cubic AlYF6 (#225) by r2SCAN+D3(BJ) → min. optical phonon freq. at Γ (imag. as negative) -35.90 cm-1, ⟨ε∞⟩ 1.889, long-wavelength refractive index n∞ averaged over polarisation directions 1.374, birefringence (ne − no) 0.000